BN in F-43m, C on B's site next to Mg on B's site, charge -1, spin 1/2, about C1 symmetry, nucleus: B with 4 N at 1.54 to 1.59 Å, 2.55 Å from the atom with the most spin by HSE06 (remark: this charge is never the stable one) => nuclear quadrupole coupling constant of ¹¹B 0.30 MHz, nuclear quadrupole coupling asymmetry η 0.58, atomic spin population (Voronoi partitioning) 0.017 electrons, site-projected net spin of s character (PAW sphere) 0.002 electrons, spin-up minus spin-down p occupation in the atom's PAW sphere 0.009 electrons